PBEsol predicts that Fe6PdPt (#123) has an E_form of 0.0 eV per atom. PBE gives ZrTiPtSe6 (R3) (remark: doubtful: it includes the strain energy of another functional's geometry) an E_form of -0.9 eV per atom. In experiments on MoO3 (Pnma), the formation enthalpy is -180 kcal/mol. rev-vdW-DF2 predicts that molybdic oxide (#63) has an E_form of -2.1 eV per atom. SevenNet-0 (machine-learned potential) gives Bi4TeSe (#164) an E_form of -0.2 eV per atom. r2SCAN gives NiCu (#221) (remark: doubtful: it includes the strain energy of another functional's geometry) an E_form of 0.1 eV per atom. MACE-MPA-0 (machine-learned potential) predicts that ZrTiNbN3 (#44) has an E_form of -1.5 eV per atom. r2SCAN gives Ge3SiC2 (#156) an E_form of 1.3 eV per atom. LDA gives AsNbO4 (#65) (remark: doubtful: it includes the strain energy of another functional's geometry) an E_form of -2.2 eV per atom. r2SCAN+D3(BJ) gives AlB3N3Sb (#25) (remark: doubtful: it includes the strain energy of another functional's geometry) an E_form of -0.2 eV per atom. r2SCAN+rVV10 gives Fe2PtCo (#47) (remark: doubtful: it includes the strain energy of another functional's geometry) an E_form of -0.2 eV per atom. PBE gives Ti3Co5B2 (#127) an E_form of -0.6 eV per atom. PET-MAD-S 1.6 (machine-learned potential) gives Zn2AsI (#166) an E_form of -0.2 eV per atom. PBE predicts that BaMg4Si3 (#123) (remark: doubtful: it includes the strain energy of another functional's geometry) has an E_form of -0.3 eV per atom. PBE+D3(BJ) predicts that Ag2H2PCl (#6) has an E_form of 0.1 eV per atom. PBEsol predicts that ScLaSi2O7 (C2) has an E_form of -3.3 eV per atom. MACE-MPA-0 (machine-learned potential) predicts that Nb4CoSi (#124) has an E_form of -0.4 eV per atom.